At the r²SCAN on HSE06 geometries level, the Ca–H complex (Ca(Ga)–H(i)) in hexagonal gallium nitride (q = +1, S = 1/2, approximately C1 symmetry) shows an integrated spin density summed over all Ca sites of 0.03 electrons, an integrated spin density summed over all Ga sites of -0.03 electrons, an integrated spin density summed over all H sites of 0.00 electrons and an integrated spin density summed over all N sites of 1.00 electrons. According to r²SCAN, Sn-doped antipolar orthorhombic Pbca ZrO2 with 6.25% of the cation sites occupied by Sn (on a (111) polar-phase template at +2% epitaxial strain, in its own energetically favored orientation, one Zr30Sn2O64 quasirandom configuration) (remark: not checked against measurements) has a film energy relative to the polar orthorhombic phase (Pca2_1) film of 16.2 meV per formula unit. At the r²SCAN+rVV10 level, a loss peak (mostly the symmetric C-H stretch of CH2 bonded to C and N) in the infrared difference spectrum (after less before, reacting groups only, field normal to the surface, 20 cm-1 line width) of the step O-SiH2(NEt2)* + H2O → O-SiH2(OH)* + HNEt2 (earlier: SiH2(NEt2)2 binds at O-H and loses NEt2 as HNEt2) on amorphous InGaZnO4 with 6.9 OH per nm² (1.2 nm² cell) (remark: such values missed their lab check in r2SCAN+rVV10; one small patch, and a learned potential made the glass; the product may have lower forms) shows an ω_harm of 2984 1/cm. According to r²SCAN+rVV10, one NH3 molecule in x = 1.5 composition of a-SiOₓ modeled by Si44O66 (energetically preferred site in one glass model, centered 2.84 Å from the nearest atom of the unperturbed network, closest approach H–O at 2.22 Å, guest at rest) (remark: the glass is a bond-switching model) has a 7th highest harmonic vibrational wavenumber of the guest in the rigid glass of 470 1/cm, a 8th highest harmonic vibrational wavenumber of the guest in the rigid glass of 380 1/cm, a 9th highest harmonic vibrational wavenumber of the guest in the rigid glass of 200 1/cm, a 10th highest harmonic vibrational wavenumber of the guest in the rigid glass of 160 1/cm and a 11th highest harmonic vibrational wavenumber of the guest in the rigid glass of 150 1/cm. According to PBEsol on r²SCAN geometries, a Pt-on-Ru substitution (Pt(Ru)) in Ru2Al3 in I4/mmm, tetragonal (element-rich limits at μi = μi(pure element) or where a vacancy formation energy reaches zero, other compounds neglected) (remark: not checked against measurements) has a Pt impurity formation energy in the Ru-rich limit, referenced to bulk Pt of -0.96 eV and a Pt impurity formation energy in the Al-rich limit, referenced to bulk Pt of -2.63 eV. According to r²SCAN + T-matrix and Boltzmann transport, a Bi-on-In substitution (Bi(In)) in bixbyite indium oxide in Ia-3, cubic (In(C2) site, q = +2, without phonon-carrier scattering, n_def = 1e20 cm⁻³) (remark: this method missed its lab check on dopants that give free carriers) has a lattice thermal conductivity κL at 300 K in the mass-only approximation for defect scattering of 12.3 W/m·K. At the r²SCAN molecular dynamics level, the Si primary knock-on atom (PKA) in ordered Si0.5Ge0.5 in F-43m, cubic (single 61.6 eV recoil along [-1 0.15 0.55] in a 144-atom cell at 0 K, 4-fold Ge coordination, launched 46° from the vector to a bonded neighbour, initial line of flight passing 1.1 Å from the Ge atom 4.5 Å ahead) (remark: may depend on the cell's size, as an interstitial ended nearer an image of its vacancy) shows a number of surviving Ge vacancies of 1, a number of surviving Si vacancies of 0.00, a number of displaced atoms remaining (interstitial, off-site or antisite) of 3, a N_repl (same-species replacements) of 1 and a distance between the initial and final positions of the primary knock-on atom (PKA) of 0.4 Å. At the r²SCAN+rVV10 level, a C atom (in C6H18N3Ti; bonded to 3 H and N; one of 6 alike) of reacted Ti(NMe2)4 (split into C6H18N3Ti (on N and Si) and C2H6N (on Si)) on clean (0001) surface of β-Si3N4 (adsorption density 0.67 nm⁻²) (remark: the surface is metastable, as it has a lower form; other products may be lower) shows a C-H bond length (min) of 1.08 Å, a max. C-H bond distance of 1.09 Å, a bond length d(C-N) of 1.49 Å and a height relative to the topmost heavy atom of the surface before adsorption of 2.3 Å. According to r²SCAN, an O atom (bonded to 1 In and 3 Ga; 3.85 Å from the defect) at interstitial H (charge -1; as a hydroxyl; nearest metals Zn at 2.3 Å, Ga at 2.5 Å, In at 2.7 Å, In at 3.0 Å and Ga at 3.1 Å) in amorphous In-Ga-Zn oxide (In:Ga:Zn = 2:3:1) (remark: not checked against measurements; a learned potential made the glass; it may ionize in a larger cell; metals trap two of the electrons, and in HSE06 such forms are almost never as stable as charge +1; includes a lasting rearrangement of the glass; without the cell's charged background, about 0.2 eV higher per unit of positive charge; with the core hole its sign may differ) has an initial-state contribution to the O 1s binding energy shift from the average over O atoms in the defect-free film of 0.72 eV and a defect-induced initial-state shift in the O 1s binding energy of the same atom of 0.28 eV. At the r²SCAN level, a Re-on-Ga substitution (Re(Ga)) in luzonite Ga0.75Al0.25As in P-43m, cubic (alloy with an ordered atomic arrangement) (remark: the spin is unsure) shows a Re site-projected magnetic moment inside the PAW augmentation sphere, defect charge -1 of 0.48 μ_B. At the r²SCAN+rVV10//rev-vdW-DF2 level, Rh(EtCp)(cod) adsorbed on Rh(111) precovered with 7.6 O per nm² (1.57 nm² cell, cod: 1,5-cyclooctadiene) (remark: the same calculation in rev-vdW-DF2 missed its lab check on clean surfaces; includes a transfer of charge that depends on the cell, and is probably overstated; the layer has a lower arrangement that the search missed; the search may have missed a lower arrangement of the layer; the slab's lower magnetic state isn't used) shows a binding energy to the surface (negative if bound) of -1.56 eV. According to HSE06 on r²SCAN geometries, an O atom (bonded to 3 In and 1 Ga at 1.98 to 2.14 Å) in amorphous In-Ga-O with In:Ga = 2:1 (undefected host, quenched structure no. 8) (remark: such values missed their lab check; a learned potential made the glass) has an electric quadrupole coupling constant C_Q of the O-17 nucleus of 1.79 MHz. According to RPBE//rev-vdW-DF2, Zn(C2H5)(acac)* → Zn(C2H5)* + acac* on Co(0001) (acac: acetylacetonate) (remark: the path may not begin at the reactant's pose; no saddle, as the path falls straight to the products; the top lies below the separated reactants or products) has an E_max(proposed path) − E(gas-phase reactant) of 0.67 eV. According to DD-PBE0 on HSE06 geometries, Br on O's site in β-Ga2O3 in C2/m (charge +2, spin 1/2, on the O site with 3 Ga at a mean 1.91 Å, about C1 symmetry, nucleus: Ga with 6 O at 1.90 to 2.08 Å, 2.08 Å from the atom with the most spin) (remark: this charge is never the stable one) has a ⁶⁹Ga quadrupolar coupling constant CQ of 14.0 MHz and a N↑ − N↓ in the atom's Voronoi cell of -0.005 electrons. At the r²SCAN on r²SCAN+rVV10 geometries level, a C atom (bonded to H, O and 2 C) of intact adsorbed AlMe2(OiPr) on bare GaAs(110) (coverage 0.74 per nm²) shows a ground-state Bader charge of C of 0.44 e, a final-state partial charge on C from Bader analysis, including the charge of the core hole of -0.62 e and a Bader electrons gained by the adsorbate upon core-hole creation (overestimates the charge transfer) of 0.19. According to r²SCAN+rVV10, a Si dangling bond (backed by three Si, a centre of the Pb family) near the interface of SiO2 on a Si(001) substrate (0.9 Å into the Si from interface 1, total charge 0, reaction: Si-H + H2O → Si-OH + H2) (remark: one path at one site in one model; the reactants have a lower arrangement; not checked against measurements) has a ΔEIS relative to a lone neutral passivated DB and H2O gas of -0.03 eV.